Computed values

## bare TiN(100), bis(ethylcyclopentadienyl)ruthenium adsorbed on a full inhibitor layer of imidazole (bound by imidazole → C3H3N2* + ½ H2; 3.9 per nm²), 1.78 nm² cell, gas at 10 Pa
transition-state theory on rev-vdW-DF2//r2SCAN+rVV10 results
remark: not checked against measurements; with estimated vibrations
log₁₀ of the equilibrium fractional surface coverage of the undissociated molecule at 250 °C, reactions excluded: -7.3

## Cl-terminated α-cristobalite SiO2(101) (4.9 Cl/nm²), MoOCl4 adsorbed, 10 Pa gas pressure, 1.63 nm² cell
transition-state theory on HSE06-D3(BJ)//r2SCAN+rVV10 results
remark: not checked against measurements
log₁₀ of the equilibrium fractional surface coverage of the undissociated molecule at 250 °C, reactions excluded: -7.9

## bare noncrystalline HfO2, MoO2Cl2 adsorbed on a full inhibitor layer of aniline (bound by aniline → C6H6N* + H*; 1.7 per nm²), 10 Pa gas pressure, 1.19 nm² cell
transition-state theory on HSE06-D3(BJ)//r2SCAN+rVV10 results
remark: not checked against measurements; one patch of a glass that a learned potential made; with estimated vibrations
log₁₀ of the equilibrium fractional surface coverage of the undissociated molecule at 400 °C, reactions excluded: -0.4

## bare Ru(0001), bis(ethylcyclopentadienyl)ruthenium adsorbed on a full inhibitor layer of butyl(dimethylamino)dimethylsilane (bound by SiMe2(nBu)(NMe2) → SiC8H20N* + ½ H2; 1.9 per nm²), 1.57 nm² cell, gas at 10 Pa
transition-state theory on r2SCAN+rVV10 results
remark: not checked against measurements; with estimated vibrations
log₁₀ of the equilibrium fractional surface coverage of the undissociated molecule at 250 °C, reactions excluded: -7.6

## bare Cu(111) slab, (2,4-dimethylpentadienyl)(ethylcyclopentadienyl)ruthenium adsorbed on a full inhibitor layer of aniline (bound by aniline → C6H6N* + ½ H2; 5.4 per nm²), less one molecule per cell,, 10 Pa gas pressure, 1.48 nm² cell
transition-state theory on optB88-vdW//r2SCAN+rVV10 results
remark: not checked against measurements; with estimated vibrations
log₁₀ of the equilibrium fractional surface coverage of the undissociated molecule at 250 °C, reactions excluded: -8.0

## bare W(110) slab, H2O adsorbed on a full inhibitor layer of HCOOH (bound by HCOOH → CHO2* + ½ H2; 7.4 per nm²), 10 Pa gas pressure, 1.48 nm² cell
transition-state theory on r2SCAN+rVV10 results
remark: this method missed its lab check on layers' densities and losses
log₁₀ of the equilibrium fractional surface coverage of the undissociated molecule at 250 °C, reactions excluded: -5.8